Simulation summary

We ran DFT (PBEsol) on W substituting for V in GaVC2 (R3m) (1 in 7) (remark: doubtful) and found that its net spin magnetic moment per cell is 0.250 Bohr magnetons and its maximum site-projected spin moment is 0.034 Bohr magnetons.
We ran DFT (PBEsol) on the (010) surface of WMoGeSi3 (Amm2) (9.2 Å film) and found that its workfunction is 4.42 eV.
We ran DFT (r2SCAN) on a sheet of Ge3Si3P4As2 (remark: doubtful) and found that its electron affinity (EA) is 3.86 eV.
We ran DFT (PBEsol) on N substituting for O (6-fold site) in Sr2HfRuO6 (I4/m) (16.7% N) (remark: doubtful) and found that its density of electronic states g(E) within roughly 0.4 eV on either side of the Fermi level is 0.363 states/eV per atom.
When the (010) surface of Al4As3Sb (Cm) (8.2 Å film) is calculated with HSE06@PBE, the calculated E_g (direct) is 1.985 eV.
We ran SevenNet-0 (machine-learned potential) on Al3GaNAs3 (Cm) and found that its V/N is 19.7 Å³/atom.
When trigonal PtSSe (P3m1, no. 156) is calculated with rev-vdW-DF2, the formation enthalpy is -0.42 eV atom⁻¹.
When the (110) surface plane of tetragonal NiRu (P4/mmm, no. 123) (thickness t = 10.9 Å) is calculated with vdW-DF-cx, the density of electronic states g(E) within roughly 0.2 eV on either side of the Fermi level is 1.528 states/eV per atom.
We ran optB88-vdW on the (100) surface plane of monoclinic TiMoSi₂ (P2₁/m, no. 11) (thickness t = 9.7 Å) and found that its specific surface energy is 1.75 J/m².
When neutral In on the Sb site (InSb) in tetragonal ordered In₀.₅Al₀.₅Sb (P4̄m2, no. 115) (32 atoms per supercell, pure elements as reference) is calculated with MACE-MPA-0 (machine-learned potential), the formation energy E_f is 1.14 eV.
We ran DFT (r2SCAN) on NbMoN2 (Pmm2) and found that its a-axis length is 2.856 Å, its unit-cell parameter b is 2.907 Å and its unit-cell edge length c is 5.036 Å.
When rhombohedral Li₂TiMoO₆ (R3, no. 146) is calculated with revPBE (remark: doubtful), the m_e* is 1.65 m₀.
When orthorhombic Sn₃ZnO₄ (Pmm2, no. 25) is calculated with PBE+D3(BJ), the hole effective mass (harmonic mean over directions) is 0.654 m₀, the Hill-averaged shear modulus G_H is 18.94 GPa and the E_Hill is 47.12 GPa.
We ran DFT (PBEsol) on a Hg-on-Cd substitution (HgCd) (site 3 of 4) in rhombohedral ordered CdSe₀.₂₅Te₀.₇₅ (R3m, no. 160) (1 of 16 replaced) and found that its ΔE_sub is 0.66 eV.
We ran DFT (PBE) on In2GaAl3P6 (P31m) and found that its V/N is 22.6 Å³/atom.
When the (110) surface plane of tetragonal ordered Mg₀.₆Zn₀.₄O (I4/mmm, no. 139) (thickness t = 4.2 Å) is calculated with DFT (PBEsol), the ionisation energy is 5.06 eV.
When the (100) surface plane of tetragonal ordered Hf₀.₅Zr₀.₅C (P4/nmm, no. 129) (thickness t = 8.2 Å) is calculated with DFT (PBEsol), the workfunction is 3.68 eV.
When the (112̄0) surface plane of trigonal ordered HgS₀.₅Se₀.₅ (P3m1, no. 156) (thickness t = 8.5 Å) is calculated with PW91, the electron affinity (EA) is 4.51 eV.
When a neutral vacant N site (VN) in trigonal Hf₄CNS₂ (P3̄m1, no. 164) (calculated in a cell of 32 atoms) is calculated with DFT (PBE), the density of electronic states g(E) within roughly 0.4 eV on either side of the Fermi level is 0.348 states/eV per atom.
When the (001) surface plane of monoclinic InScAl₂O₆ (P2₁/c, no. 14) (thickness t = 7.7 Å) is calculated with DFT (r2SCAN), the calculated E_g (direct) is 2.094 eV.
When a Zn-on-Al substitution (ZnAl) (site 2 of 3) in trigonal ordered Ga₀.₅Al₀.₅N (P3m1, no. 156) (8.33% Zn doping) is calculated with DFT (r2SCAN), the a-axis length is 3.138 Å, the unit-cell edge length c is 15.43 Å, the average distance from the dopant site to its 4 nearest neighbors is 2.022 Å and the relative variation of the volume per atom is 0.576 %.
When the (100) surface plane of monoclinic Ga₂O₃ (thickness t = 6.0 Å) is calculated with PBEsol+D3, the ionisation energy is 7.11 eV.
When the (100) surface plane of orthorhombic ordered Sn₀.₅Si₀.₅O₂ (Pmn2₁, no. 31) (thickness t = 5.9 Å) is calculated with PBE+D3(BJ), the electron affinity (EA) is 5.93 eV.
When a neutral native Cd interstitial (Cdᵢ) in orthorhombic CdSe (Cmc2₁, no. 36) ((112̄0)-oriented, in-plane biaxial strain of -0.8%, supercell size 32 atoms) is calculated with DFT (PBEsol), the maximum atomic displacement in the host lattice is 0.193 Å.
When the (100) surface plane of tetragonal Cu₂As (P4/nmm, no. 129) (thickness t = 3.8 Å) is calculated with DFT (r2SCAN), the density of electronic states g(E) within roughly 0.2 eV on either side of the Fermi level is 0.883 states/eV per atom.
When the (100) surface plane of tetragonal HfVNiSi₂ (I4̄m2, no. 119) (thickness t = 7.5 Å) is calculated with DFT (PBEsol), the avg. NN distance r_NN is 2.409 Å, the z_max − z_min of the slab's atomic positions is 5.932 Å and the shortest interatomic distance d_min is 2.274 Å.
We ran RPBE on the (001) surface plane of NaCl-type LiH (thickness t = 16.1 Å) and found that its electron affinity (EA) is 1.55 eV.
We ran DFT (PBEsol) on the (100) surface plane of orthorhombic TiCoSi (Pnma, no. 62) (thickness t = 9.1 Å) and found that its workfunction is 4.88 eV.
We ran r2SCAN+D3(BJ) on the (111) surface plane of cubic Ca₂Si (thickness t = 12.4 Å) and found that its electron affinity (EA) is 1.97 eV.
When the (001) surface plane of B1 SiC (thickness t = 12.2 Å) is calculated with PW91, the density of electronic states g(E) within roughly 0.2 eV on either side of the Fermi level is 0.240 states/eV per atom.
We ran DFT (r2SCAN) on the (110) surface plane of tetragonal SrMgSe₂ (P4/mmm, no. 123) (thickness t = 11.8 Å) and found that its ionisation energy is 4.71 eV.
We ran hybrid DFT (HSE06) on the (110) surface plane of zinc-blende TiC (thickness t = 8.3 Å) (remark: doubtful: the step to a band edge, which was taken from another method's bands, may not hold here) and found that its ionisation energy is 3.81 eV.